Simulation summary

According to transition-state theory on rev-vdW-DF2//r²SCAN+rVV10, the reaction ZrCp(NMe2)3 → Zr(C5H5)(NMe2)2* + NMe2* (ZrCp(NMe2)3 = (cyclopentadienyl)tris(dimethylamido)zirconium) at a full inhibitor layer of butanethiol (bound by BuSH → C4H9S* + ½ H2; 6.1 per nm²) on clean W(110) surface (1.48 nm² cell, gas at 10 Pa) (remark: not checked against measurements; a surface atom is drawn up, over an unknown barrier; from a constrained structure, not a true saddle; with estimated vibrations) has a log k (base 10, k in s⁻¹) for the surface reaction from the adsorbed state at 250 °C of -87.8.
At the transition-state theory on rev-vdW-DF2//r²SCAN+rVV10 level, the reaction C6H11O* + H2 → C6H12O + H* at a full inhibitor layer of 3-hexyne (bound by hexyne + H* → C6H11*; 2.7 per nm²) on amorphous MoO3 slab with a surface OH density of 4.1 per nm², modeling the native oxide on molybdenum (1.46 nm² cell, gas at 10 Pa) (remark: r2SCAN+rVV10 missed its lab check on layers' densities and losses; one patch of a glass that a learned potential made; with estimated vibrations) shows a log k (base 10, k in s⁻¹) for the surface reaction from the adsorbed state at 250 °C of -8.9.
At the transition-state theory on optB88-vdW//r²SCAN+rVV10 level, the reaction [C4H7O]* + MoCl5 → Cl* + [C4H7O]MoCl4* at a full inhibitor layer of butanal (bound by butanal → C4H7O* + ½ H2; 6.1 per nm²), less one molecule per cell, on clean Co(0001) surface (1.47 nm² cell, gas at 10 Pa) (remark: not checked against measurements; from a constrained structure, not a true saddle; the adsorbed precursor is ionized, so this holds only at about one per cell; the reference layer relaxed to a lower form; the top may be a constrained point on the way into the layer; with estimated vibrations) shows a log k (base 10, k in s⁻¹) for the surface reaction from the adsorbed state at 400 °C of 3.2.
According to transition-state theory on optB88-vdW//r²SCAN+rVV10, the reaction HfCl4 → HfCl3* + Cl* at a full inhibitor layer of benzoic acid (bound by PhCOOH + OH* → C7H5O2* + H2O; 5.0 per nm²), less one molecule per cell, on amorphous HfO2 with 6.7 OH per nm² (1.19 nm² cell, gas at 10 Pa) (remark: not checked against measurements; from a constrained structure, not a true saddle; one patch of a glass that a learned potential made; the top may be a constrained point on the way into the layer; with estimated vibrations) has a log k (base 10, k in s⁻¹) for the surface reaction from the adsorbed state at 250 °C of 4.3.
At the transition-state theory on rev-vdW-DF2//r²SCAN+rVV10 level, the reaction Cu(hfac)2 → Cu(hfac)* + hfac* (Cu(hfac)2 = bis(hexafluoroacetylacetonato)copper) on clean Ru(0001) surface (1.57 nm² cell, gas at 10 Pa) (remark: this method missed its lab check on sticking probabilities; a higher saddle may lie on the way; an unconfirmed saddle; crowded by its periodic images; the adsorbed molecule has a nearly broken bond; with estimated vibrations) shows a log k (base 10, k in s⁻¹) for the surface reaction from the adsorbed state at 250 °C of 5.7.
At the transition-state theory on rev-vdW-DF2//r²SCAN+rVV10 level, the reaction RuO4 → RuO4* (between the inhibitors) at a full inhibitor layer of octylphosphonic acid (bound by OctPO3H2 → PC8H18O3* + ½ H2; 5.4 per nm²), less one molecule per cell, on bare Cu(111) (1.48 nm² cell, gas at 10 Pa) (remark: not checked against measurements; from a constrained structure, not a true saddle; the inhibitors move aside, over an unknown barrier; the reference layer relaxed to a lower form; the top may be a constrained point on the way into the layer; with estimated vibrations) shows a log k (base 10, k in s⁻¹) for the surface reaction from the adsorbed state at 250 °C of 6.8.
According to transition-state theory on optB88-vdW//r²SCAN+rVV10, the reaction Hf(NMe2)4 → C8H23HfN4* + H* (by C-H scission; Hf(NMe2)4 = tetrakis(dimethylamido)hafnium) at a full inhibitor layer of butylphosphonic acid (bound by BuPO3H2 → PC4H10O3* + H*; 3.8 per nm²) on bare C54-TiSi2(001) (1.57 nm² cell, gas at 10 Pa) (remark: not checked against measurements; an unconfirmed saddle; the slab has a lower form; with estimated vibrations) has a log k (base 10, k in s⁻¹) for the surface reaction from the adsorbed state at 250 °C of -6.2.
At the transition-state theory on optB88-vdW//r²SCAN+rVV10 level, the reaction Ru(cymene)(chd·H)* + H2 → RuH(cymene)(chd·H)* + H* (with that H on an atom that held the fragment) on β-Si3N4(0001) with 6.0 OH and 6.0 NH per nm², carrying the product of O-H* + Ru(cymene)(chd) → O-Ru(cymene)(chd·H)* (1.50 nm² cell, gas at 10 Pa) (remark: not checked against measurements; a lower path may exist; the slab has a lower form; with estimated vibrations) shows a log k (base 10, k in s⁻¹) for the surface reaction from the adsorbed state at 250 °C of 2.4.
According to transition-state theory on optB88-vdW//r²SCAN+rVV10, the reaction LaCp3 → La(C5H5)2* + C5H5* (LaCp3 = tris(cyclopentadienyl)lanthanum) at a full inhibitor layer of butanethiol (bound by BuSH → C4H9S* + ½ H2; 5.6 per nm²), less one molecule per cell, on TiN (100), bare (1.78 nm² cell, gas at 10 Pa) (remark: not checked against measurements; from a constrained structure, not a true saddle; the reference layer relaxed to a lower form; with estimated vibrations) has a log k (base 10, k in s⁻¹) for the surface reaction from the adsorbed state at 250 °C of -42.8.
According to transition-state theory on optB88-vdW//r²SCAN+rVV10, the reaction AlHMe2 → AlC2H6* + H* (AlHMe2 = hydridodimethylaluminium) at a full inhibitor layer of (dimethylamino)trimethylsilane (bound by SiMe3(NMe2) + H* → SiC3H9* + C2H7N; 2.8 per nm²), less one molecule per cell, on amorphous SiO2 with 4.1 OH/nm² (1.45 nm² cell, gas at 10 Pa) (remark: not checked against measurements; one patch of a glass that a learned potential made; the slab has a lower form; with estimated vibrations) has a log k (base 10, k in s⁻¹) for the surface reaction from the adsorbed state at 250 °C of 6.3.
According to transition-state theory on optB88-vdW//r²SCAN+rVV10, the reaction Ru(chd)(CO)3 → C9H7O3Ru* + H* (by C-H scission; Ru(chd)(CO)3 = tricarbonyl(1,3-cyclohexadiene)ruthenium) on amorphous WO3 with 4.1 OH/nm² (model of the native oxide on W) (1.46 nm² cell, gas at 10 Pa) (remark: r2SCAN+rVV10 missed its lab check on sticking probabilities; a higher saddle may lie on the way; an unconfirmed saddle; an upper limit; one patch of a glass that a learned potential made; with estimated vibrations) has a log k (base 10, k in s⁻¹) for the surface reaction from the adsorbed state at 250 °C of -8.1.
According to transition-state theory on HSE06-D3(BJ)//r²SCAN+rVV10, the reaction Si-H* + RuCp2 → Si-Ru(C5H5)* + CpH (RuCp2 = bis(cyclopentadienyl)ruthenium) on NH2/H-terminated Si(100)-(2×1) (one of each per dimer, all NH2 on the same side of the dimer row) (1.18 nm² cell, gas at 10 Pa) (remark: r2SCAN+rVV10 missed its lab check on sticking probabilities) has a log k (base 10, k in s⁻¹) for the surface reaction from the adsorbed state at 250 °C of -8.9.
At the transition-state theory on optB88-vdW//r²SCAN+rVV10 level, the reaction [C6H6N]* + Ta(NMe2)5 → NMe2* + [C6H6N]Ta(NMe2)4* (Ta(NMe2)5 = pentakis(dimethylamido)tantalum) at a full inhibitor layer of aniline (bound by aniline → C6H6N* + ½ H2; 3.9 per nm²) on distorted cubic TaN(100), bare (1.54 nm² cell, gas at 10 Pa) (remark: not checked against measurements; from a constrained structure, not a true saddle; its electronic state is in doubt; the ideal slab's distortion is peculiar to this cell; with estimated vibrations) shows a log k (base 10, k in s⁻¹) for the surface reaction from the adsorbed state at 250 °C of -63.7.
At the transition-state theory on rev-vdW-DF2//r²SCAN+rVV10 level, the reaction [C4H9S]* + MoO2(acac)2 → acac* + [C4H9S]MoO2(acac) (MoO2(acac)2 = bis(acetylacetonato)dioxomolybdenum) at a full inhibitor layer of butanethiol (bound by BuSH → C4H9S* + ½ H2; 5.9 per nm²), less one molecule per cell, on clean Mo(110) surface (1.54 nm² cell, gas at 10 Pa) (remark: not checked against measurements; from a constrained structure, not a true saddle; the top may be a constrained point on the way into the layer; with estimated vibrations) shows a log k (base 10, k in s⁻¹) for the surface reaction from the adsorbed state at 250 °C of -20.0.
At the transition-state theory on rev-vdW-DF2//r²SCAN+rVV10 level, the reaction Ru(EtCp)2 → C14H17Ru* + H* (by C-H scission, with the H going to the surface's N; Ru(EtCp)2 = bis(ethylcyclopentadienyl)ruthenium) on bare tetragonal W2N(001), of the β-Mo2N type (1.46 nm² cell, gas at 10 Pa) (remark: this method missed its lab check on sticking probabilities; crowded by its periodic images; its electronic state is in doubt; the adsorbed molecule has a nearly broken bond; the slab has a lower form; with estimated vibrations) shows a log k (base 10, k in s⁻¹) for the surface reaction from the adsorbed state at 250 °C of -3.9.
At the transition-state theory on optB88-vdW//r²SCAN+rVV10 level, the reaction O-H* + RuCp2 → O-Ru(C5H5)* + CpH (RuCp2 = bis(cyclopentadienyl)ruthenium) on amorphous InGaZnO4 with 6.9 OH/nm² (1.16 nm² cell, gas at 10 Pa) (remark: r2SCAN+rVV10 missed its lab check on sticking probabilities; one patch of a glass that a learned potential made; the slab has a lower form; with estimated vibrations) shows a log k (base 10, k in s⁻¹) for the surface reaction from the adsorbed state at 250 °C of -4.6.